DFT results

Calculations on L21 YAu2In with PBEsol yield a c44 of 39.56 GPa, a Poisson's ratio ν_H in the Hill approximation of 0.385, a longitudinal wave velocity of the polycrystalline aggregate of 3.414 km/s, a transverse wave speed c_T in a polycrystalline solid of 1.477 km/s and a Debye temperature from elastic wave velocities of 181.8 K.
With PBE, we obtain for cubic GaB3P4 (space group No. 215) a cell volume per atom of 14.0 Å3/atom.
With PBEsol, we obtain for orthorhombic PdSi a theoretical bandgap of 0.00 eV. Measurements on it find a band gap of 0 eV (B31, a metal, no gap).
Calculations on fluorite CdF2 (space group Fm-3m) with PBE yield a hole effective mass (harmonic mean over directions) of 2.765 m_0.
With PET-OMat-S (machine-learned potential), we obtain for trigonal AlBNP (space group No. 156) (-0.5% uniaxial strain parallel to [11-20]) a strain energy per atom of 0.327 meV atom⁻¹ and a tension-positive uniaxial stress of -1.711 GPa.
Calculations on hexagonal MoP (space group No. 187) with LDA yield a ρλ perpendicular to the c-axis of 12.38 10⁻¹⁶ Ω m² and a c-axis resistivity–mean free path product of 8.931 10⁻¹⁶ Ω m².
With PET-MAD-S 1.6 (machine-learned potential), we obtain for wurtzite AlN (+3% uniaxial strain parallel to [1-100]) a lattice thermal conductivity (κ_xx + κ_yy + κ_zz)/3 at room temperature of 247.3 W m-1 K-1, a κ_lat ⊥ c at room temperature of 249.2 W m-1 K-1, a κ_L,c(300 K) of 243.4 W m-1 K-1 and an average lattice thermal conductivity of the isotopically pure crystal at room temperature of 247.5 W m-1 K-1. As measured, unstrained AlN (P63mc) has a thermal conductivity of 170 W/(m K) (packaging ceramic). As measured, unstrained AlN (hexagonal, P63mc) has a thermal conductivity of 285 W/(m K).
Calculations on monoclinic MgCdTe2 (space group No. 8) with PBE yield a cell volume per atom of 35.2 Å3/atom.
With r2SCAN, we obtain for orthorhombic NbWC (space group No. 31) a ΔH_f of -0.38 eV per atom.
Calculations on Ga2AlP2N (space group I-4m2) with revTPSS yield a theoretical E_g (direct) of 0.681 eV.
Calculations on tetragonal TiSiC2 (space group No. 115) with GW (G0W0@PBE) (remark: doubtful: the step to a band edge, which was taken from another method's bands, may not hold here) yield a theoretical bandgap of 1.10 eV.
With Tersoff (force field), we obtain for diamond (C) (under biaxial strain of -2% in the (001) plane) a strain energy per atom of 17.48 meV atom⁻¹ and an avg. in-plane stress (+ = tension) of -25.61 GPa.